DFT results

According to r²SCAN+rVV10//rev-vdW-DF2, the reaction C2H5* + O* → CH3CH* + OH* on the Ru(0001) surface (remark: the same calculation in rev-vdW-DF2 missed its lab check) has an E_a relative to separately adsorbed reactants of 1.45 eV.
According to rev-vdW-DF2, the reaction Ti(N(CH3)2)2Cl2* + Al(N(CH3)2)2* → Al(N(CH3)2)2Cl* + Ti(N(CH3)2)2Cl* on Al-terminated Al3Ti(110) (remark: this method missed its lab check) has an E_a relative to separately adsorbed reactants of 0.94 eV.
At the r²SCAN+rVV10//rev-vdW-DF2 level, the elementary step *SiN(CH3)2 + *H → *HN(CH3)2 + *Si on the Si-terminated (011) surface of IrSi (b < a < c setting) (remark: the same calculation in rev-vdW-DF2 missed its lab check) shows an E_a relative to separately adsorbed reactants of 1.11 eV.
According to rev-vdW-DF2, the reaction W(CH3)Cl5* + H* → WCl5* + CH4* on the W(110) surface (remark: this method missed its lab check; the path may rise further; the barrier may be far too high, as the path may not begin at the reactant's lowest pose; only an estimate, as no saddle converged) has an E_a relative to separately adsorbed reactants of 0.35 eV.
According to RPBE//rev-vdW-DF2, the reaction MoO2Cl2* + B* → MoO2Cl* + BCl* on the Mo(110) surface has an E_a relative to separately adsorbed reactants of 0.93 eV.
According to RPBE//rev-vdW-DF2, the reaction CH3CHCO* + O* → CH2CHCO* + OH* on the Co(0001) surface has an E_a relative to separately adsorbed reactants of 1.53 eV.
According to optB88-vdW//rev-vdW-DF2, the reaction RhCl* + H* → Rh* + HCl* on Si-terminated MnP-type RhSi(011) (axes b < a < c) (remark: the same calculation in rev-vdW-DF2 missed its lab check) has an E_a relative to separately adsorbed reactants of 1.43 eV.
According to RPBE//rev-vdW-DF2, the elementary step TiBr4* + AlH2* → AlH2Br* + TiBr3* on the Al-terminated (110) surface of γ-TiAl has an E_a relative to separately adsorbed reactants of 0.31 eV.
According to optB88-vdW//rev-vdW-DF2, the reaction N2H4* + F* → NH2NH* + HF* on the Rh(111) surface (remark: the same calculation in rev-vdW-DF2 missed its lab check; a lower minimum lies just before the saddle) has an E_a relative to separately adsorbed reactants of 0.04 eV.
At the rev-vdW-DF2 level, HCl(ads) + O(ads) → OH(ads) + Cl(ads) on Si-terminated NiSi2(111) (remark: this method missed its lab check; the path may rise further; only an estimate, as no saddle converged) shows an E_a relative to separately adsorbed reactants of 0.06 eV.
According to r²SCAN+rVV10//rev-vdW-DF2, the reaction Ru(acac)2* + H* → Ru(acac)* + Hacac* on Al-terminated RuAl(100) (Hacac: acetylacetone (enol), acac: acetylacetonate) (remark: the same calculation in rev-vdW-DF2 missed its lab check; only an estimate, as no saddle converged) has an E_a relative to separately adsorbed reactants of 2.16 eV.
According to RPBE//rev-vdW-DF2, adsorbed NH + adsorbed O → adsorbed OH + adsorbed N over Cu(111) has an E_a relative to separately adsorbed reactants of 1.50 eV.
At the RPBE//rev-vdW-DF2 level, the reaction CH3N(C)CH2CNCH3* + O* → CH3N(C)CH2CNCH2* + OH* on Ni(111) shows an E_a relative to separately adsorbed reactants of 1.28 eV.
At the rev-vdW-DF2 level, the reaction Al(CH3CH(CH2)CH3)3* + ScCp2Cl* → Al(CH3CH(CH2)CH3)3Cl* + ScCp2* on Al/Sc-terminated Al3Sc(111) (remark: this method missed its lab check; the path may rise further; only an estimate, as no saddle converged) shows an E_a relative to separately adsorbed reactants of 0.65 eV.
At the r²SCAN+rVV10//rev-vdW-DF2 level, the reaction Mo((CH3)3CN)2(N(CH3)2)2(NH2)* + H* → Mo((CH3)3CN)2(N(CH3)2)(NH2)* + HN(CH3)2* on Mo/N-terminated β-Mo2N(001) (remark: the same calculation in rev-vdW-DF2 missed its lab check) shows an E_a relative to separately adsorbed reactants of 1.37 eV.
According to optB88-vdW//rev-vdW-DF2, the Langmuir–Hinshelwood step H2O* + Cl* → HCl* + OH* on the Ni-terminated (100) face of δ-Ni2Si (lattice parameters b < a < c) (remark: the same calculation in rev-vdW-DF2 missed its lab check; a lower minimum lies just before the saddle; the top lies below the separated reactants or products) has an E_a relative to separately adsorbed reactants of 0.66 eV.
At the RPBE//rev-vdW-DF2 level, the conversion of adsorbed NH3 and adsorbed iodine into adsorbed NH2 and adsorbed HI on Hf/N-terminated HfN(100) (remark: the program warned about an electronic state; a lower path, on which other bonds change too, may exist; freeing the products takes more than this barrier; a lower minimum lies just before the saddle; probably too high; only an estimate, as no saddle converged; a reactant or product has no intact minimum) shows an E_a relative to separately adsorbed reactants of 2.24 eV.
According to optB88-vdW//rev-vdW-DF2, the reaction HI* + O* → OH* + I* on Si-terminated Mo3Si(110) (remark: the same calculation in rev-vdW-DF2 missed its lab check; the top lies below the separated reactants or products) has an E_a relative to separately adsorbed reactants of -0.02 eV.
According to RPBE//rev-vdW-DF2, the reaction Ni(CH2CHCH2)(Cp)* + H* → Ni(Cp)* + CH3CHCH2* on Ni/Si-terminated NiSi(111) (remark: the barrier may be far too high, as the path may not begin at the reactant's lowest pose; only an estimate, as no saddle converged) has an E_a relative to separately adsorbed reactants of 1.38 eV.
At the RPBE//rev-vdW-DF2 level, *Si2H6 + *I → *SiH3SiH2 + *HI on MoSi2(10-11) (hexagonal, Si-terminated) (remark: the surface itself rearranges) shows an E_a relative to separately adsorbed reactants of 1.63 eV.
According to RPBE//rev-vdW-DF2, the reaction Ti(CH3CH(CH3)O)4(NH)* + H* → Ti(CH3CH(CH3)O)3(NH)* + CH3CH(CH3)OH* on N/Ti-terminated TiN(100) (remark: the saddle is only one stage's, and another may be higher; DFT didn't follow the whole path) has an E_a relative to separately adsorbed reactants of 0.39 eV.
According to optB88-vdW//rev-vdW-DF2, the reaction IrF6* + B* → IrF5* + BF* on Ir(111) (remark: the same calculation in rev-vdW-DF2 missed its lab check; the saddle is only one stage's, and another may be higher; DFT didn't follow the whole path) has an E_a relative to separately adsorbed reactants of 0.40 eV.